- LiIn (Pm-3m), neutral In-on-Li antisite, 32-atom cell, In-rich: SCAN (remark: doubtful: it includes the strain energy of another functional's geometry) formation enthalpy 0.33 eV